Simulation summary

W3Mo2 (Fmmm), -1.5% uniaxial strain along [001]
functional: LDA
remark: doubtful
energy relative to the unstrained structure: 4.074 meV per atom

Ni2AgCu5 (C2/m), -1% biaxial strain in the (010) plane
functional: r²SCAN
remark: doubtful
energy relative to the unstrained structure: 2.012 meV per atom

ReWCr10 (P-1), +2% biaxial strain in the (001) plane
functional: PET-OMat-S (machine-learned potential)
energy relative to the unstrained structure: 13.09 meV per atom
mean in-plane stress σ∥ (positive = tensile): 8.289 GPa

La4AsPTe2 (Pmm2), -3% biaxial strain in the (001) plane
functional: PET-MAD-S 1.6 (machine-learned potential)
energy relative to the unstrained structure: 19.67 meV per atom
mean in-plane stress σ∥ (positive = tensile): -3.565 GPa

ordered Ga0.75Al0.25P0.25As0.75 (Pmm2), -1.5% uniaxial strain along [100]
functional: PBEsol+D3(BJ)
energy relative to the unstrained structure: 1.856 meV per atom
uniaxial stress σ (positive in tension): -1.819 GPa

K3AsP2 (C2/c), +0.8% uniaxial strain along [100]
functional: vdW-DF
energy relative to the unstrained structure: 0.104 meV per atom
uniaxial stress σ (positive in tension): 0.122 GPa

Au2Ag2Ga (P4/mbm), -3% uniaxial strain along [110]
functional: r²SCAN
remark: doubtful
energy relative to the unstrained structure: 3.926 meV per atom

Ba4Pt (Pm-3m), +0.75% biaxial strain in the (001) plane
functional: PET-MAD-S 1.6 (machine-learned potential)
energy relative to the unstrained structure: 0.603 meV per atom
mean in-plane stress σ∥ (positive = tensile): 0.261 GPa

WTiO4 (I41md), +0.8% biaxial strain in the (001) plane
functional: GGA-PBEsol
energy relative to the unstrained structure: 1.613 meV per atom
mean in-plane stress σ∥ (positive = tensile): 3.056 GPa

MgTiFe4 (F-43m), +1% uniaxial strain along [111]
functional: EAM (force field)
energy relative to the unstrained structure: 0.897 meV per atom
uniaxial stress σ (positive in tension): 2.034 GPa

Pb4H6Cl10Si4 (P-1), -3.6% uniaxial strain along [100]
functional: r2SCAN+D3(BJ)
energy relative to the unstrained structure: 1.662 meV per atom
uniaxial stress σ (positive in tension): -0.506 GPa

C6Br4O6Ru2 (C2/m), +2.4% shear strain between [100] and [010]
functional: rVV10
energy relative to the unstrained structure: 0.194 meV per atom
τ: 0.135 GPa

ordered In0.25Ga0.75Sb0.5As0.5 (P3m1), +1.2% uniaxial strain along [1-100]
functional: GGA-PBEsol
energy relative to the unstrained structure: 0.901 meV per atom
uniaxial stress σ (positive in tension): 0.955 GPa

MnPt7 (Cmmm), -0.75% biaxial strain in the (001) plane
functional: SevenNet-l3i5 (machine-learned potential)
energy relative to the unstrained structure: 1.262 meV per atom
mean in-plane stress σ∥ (positive = tensile): -1.776 GPa

Ag2ZnSiO4 (Pc), -0.8% biaxial strain in the (001) plane
functional: r²SCAN
energy relative to the unstrained structure: 0.641 meV per atom
mean in-plane stress σ∥ (positive = tensile): -0.860 GPa

SrCu2O2 (I4_1/amd), +1% biaxial strain in the (100) plane
functional: rigid-ion Morse (force field)
energy relative to the unstrained structure: 1.523 meV per atom
mean in-plane stress σ∥ (positive = tensile): 1.725 GPa